DFT results

According to B3LYP, TiSiO4 (space group P2, no. 3) (+1.5% shear strain between [100] and [001]) has a calculated VBM–CBM gap of 6.0 eV. According to DFT-LDA, TaRuP2 (space group Pmm2, no. 25) has a DOS within ~0.2 eV of E_F of 0.470 states/eV per atom and a mean Fermi speed of 4.203 10⁵ m/s. According to r2SCAN meta-GGA, a 2D form of Bi2SeTe2 (+2% uniaxial strain in its plane, at right angles to a shortest lattice vector) (remark: doubtful) has an ionization potential (IP) of 6.2 eV. According to rev-vdW-DF2, InBNP (space group P3m1, no. 156) has a DOS within ~0.2 eV of E_F of 0.204 states/eV per atom and a mean Fermi speed of 10.13 10⁵ m/s. According to HSE06 hybrid DFT, a 2D form of HfSnS2Se2 (+3% biaxial strain in its plane) has a calculated minimum direct energy gap of 0.798 eV. According to optB88-vdW, PbSiP2 (space group R3m, no. 160) (+1.6% biaxial strain in the (0001) plane, other dimensions held) has a strain energy per atom of 4.935 meV atom⁻¹ and an avg. in-plane stress (+ = tension) of 1.740 GPa. According to DFT-LDA, LiCdF3 (space group Pm-3m, no. 221) has a m_h* (harmonic average over directions) of 2.056 m0, a Voigt–Reuss–Hill shear modulus of 53.29 GPa, an E_Hill of 139.4 GPa, a stiffness matrix element C11 of 221.6 GPa and a stiffness matrix element C12 of 70.86 GPa. At the DFT-LDA level, ZrSnTe4 (space group P2/m, no. 10) (+2% uniaxial strain along [001]) shows a DOS within ~0.2 eV of E_F of 0.485 states/eV per atom. According to PBEsol+D3, Ga2TeSe (space group R3m, no. 160) has an average volume per atom of 27 Å^3/atom. According to DFT (PBE), LaY2AlO6 (space group Cm, no. 8) (remark: doubtful) has a m_h* (harmonic average over directions) of 1.387 m0. According to Stillinger-Weber (force field), Cd2HgZnTe4 (space group P3m1, no. 156) has a stiffness matrix element C44 of 15.71 GPa, a Poisson's ratio (Voigt–Reuss–Hill average) of 0.321, a polycrystalline longitudinal sound velocity of 3.312 km s⁻¹, a polycrystalline transverse sound velocity of 1.700 km s⁻¹ and an elastic Debye temperature θ_D of 177.9 K. At the rSCAN level, TiAg (space group P4/nmm, no. 129) shows a DOS within ~0.2 eV of E_F of 0.536 states/eV per atom and a mean Fermi speed of 4.263 10⁵ m/s.